Calculations on SrSb2O6 (10-12) with a KPrO2 (10-14) overlayer with r²SCAN+rVV10 yield a W_sep of 1.10 J m⁻², a shortest film–substrate distance of 1.98 Å and an interfacial dipole energy of -2.31 eV.
Calculations on NiV deposited on Al2O3 with r²SCAN (remark: a learned potential made the glass; this method failed a lab check: effective work function on HfO₂) yield a metal gate effective work function of 4.28 eV.
Calculations on Bi2Te2S (0001) with a RbI (100) overlayer with r²SCAN+rVV10 yield a W_sep of 0.213 J m⁻², a shortest film–substrate distance of 3.93 Å and an interfacial dipole energy of -0.260 eV.
Calculations on a NiSb (10-11) contact on InP (100) with r²SCAN+rVV10 with HSE06 band edges (remark: this method failed a lab check: a barrier's change between two metals on one substrate) yield an n-type Schottky barrier of 0.654 eV and a p-type Schottky barrier of 0.728 eV.
With r²SCAN+rVV10, we obtain for MgO (100) with a CrCl3 (0001) overlayer a W_sep of 0.324 J m⁻², a shortest film–substrate distance of 3.05 Å and an interfacial dipole energy of -0.0411 eV.
With r²SCAN+rVV10, we obtain for ZnPtF6 (01-12) with a BaAgSb (0001) overlayer a W_sep of 1.65 J m⁻², a shortest film–substrate distance of 2.39 Å and an interfacial dipole energy of -6.11 eV.
With r²SCAN+rVV10, we obtain for SrHg (110) with a Ti3AlN (100) overlayer a W_sep of 1.75 J m⁻², a shortest film–substrate distance of 2.87 Å and a CPD of 1.28 eV.
With r²SCAN+rVV10, we obtain for Y2Si2O7 (110) with a NaBr (100) overlayer a W_sep of 0.504 J m⁻², a shortest film–substrate distance of 2.32 Å and an interfacial dipole energy of -0.306 eV.